Calculated properties

Within r²SCAN, As on Ga's site in ZnInGaO4 [R3m] (ordered model, neutral) is found to have a distance of the arsenic atom from its nominal lattice position of 0.08 angstrom.

Within r²SCAN, an As dopant on a P site in zincblende aluminum phosphide [F-43m, No. 216] (zero net charge) is found to have a distance of the arsenic atom from its nominal lattice position of 0.00 angstrom.

An As dopant on an O site in wurtzite zinc oxide (q = -1) was studied in r²SCAN, where its distance of the arsenic atom from its nominal lattice position equals 0.04 angstrom.

As on Ge's site in rutile GeO2 [P42/mnm] (charge +1) was studied in r²SCAN, where its distance of the arsenic atom from its nominal lattice position equals 0.00 angstrom.